Simulation summary

## t-HfO2
LDA results
remark: doubtful: it includes the strain energy of another functional's geometry
enthalpy of formation: -3.9 eV per atom
experiment: HfO2 (hafnia): formation enthalpy -1113 kJ/mol (298.15 K)